Computed values

With DFT-r2SCAN, we obtain for Al-site Hg (Hg_{Al}) in chalcopyrite silver aluminium sulfide (I-42d, no. 122) (site fraction 1/8) a substitution energy of 3.98 eV.

Calculations on a neutral Zn vacancy in FeIr4ZnGa2 (P4/mmm) (32-atom cell) with PBEsol+DMFT yield a largest persistent d-electron local moment in the paramagnet of 2.874 μB and a largest instantaneous d-electron local moment of 3.029 μB.

Calculations on the La₄Cu₂O(100) surface (I4/mmm, no. 139) (7.4-Å-thick slab) with r2SCAN+rVV10 yield a mean density of states in a window of roughly ±0.2 eV centred on EF of 1.110 states/eV per atom.

Calculations on the NaCNS(110) surface (Pnma, no. 62) (9.6-Å-thick slab) with DFT (LDA) yield an E_vac − E_CBM of 2.11 eV.

Calculations on a neutral Se antisite on the S site (Se_{S}) (site 5 of 6) in HfSn₃S₆Se₂ (P3m1, no. 156) (36-atom supercell, referenced to the pure elements) with PET-OMat-S+D3(BJ) (machine-learned potential) yield an E_form of 0.52 eV.

With DFT-HSE06, we obtain for a neutral Ga antisite on the Rh site (Ga_{Rh}) (5-fold site) in Sr₂Rh₃CuGa₄ (P-4m2, no. 115) (periodic cell with 30 atoms) a mean density of states in a window of roughly ±0.4 eV centred on EF of 0.411 states/eV per atom.

Calculations on the TiNb₂Si₆(001) surface (C222, no. 21) (19.7-Å-thick slab) with DFT-PBEsol yield a surface energy σ of 2.49 J m-2.

Calculations on a neutral Pd antisite on the Sc site (Pd_{Sc}) in Sc₃Rh₂PdGa₃ (P31m, no. 157) (periodic cell with 27 atoms) with MGGAC yield a mean density of states in a window of roughly ±0.4 eV centred on EF of 0.558 states/eV per atom.

Calculations on the MgTi₅(11-20) surface (P-6m2, no. 187) (8.8-Å-thick slab) with DFT-r2SCAN yield a surface energy σ of 1.76 J m-2.

With PET-OMAD-S (machine-learned potential), we obtain for Sr₅Ca₂ (C2/m, no. 12) (remark: without LO-TO splitting) a highest Γ-point phonon frequency of 121 1/cm.

With rev-vdW-DF2, we obtain for the (010) surface of SnGe4Te5 (Cm) (6.3 Å film) an E_vac − E_CBM of 4.29 eV.

Calculations on the Sc₆MnAs₂(10-10) surface (P-62m, no. 189) (18.7-Å-thick slab) with DFT (LDA) yield a work function of 3.17 eV.

Calculations on Te-site Bi (Bi_{Te}) (site 2 of 2) in ordered BaSe₀.₂₅Te₀.₇₅ (Pmmm, no. 47) (site fraction 1/12) with r2SCANh yield a calculated largest energy gap near the Fermi level of 0.985 eV, a total spin moment ms of the cell of 1 μB and a maximum local spin moment of 0.338 μB.

With rev-vdW-DF2, we obtain for a 2D slab of LaHBr₂ (P6₃/mmc, no. 194) (1L) an E_vac − E_CBM of 3.48 eV.

With DFT-r2SCAN, we obtain for a thin film exposing the (101) face of Sc₃CuAl₂ (~12 Å thick ({310} of the parent cubic lattice), outermost Al replaced by In) a mean density of states in a window of roughly ±0.2 eV centred on EF of 0.579 states/eV per atom.

With DFT-HSE06, we obtain for F substituting for O in PbO2 (Pnnm) (1 in 16) a calculated HOMO-LUMO energy gap ΔEHL of 0.000 eV.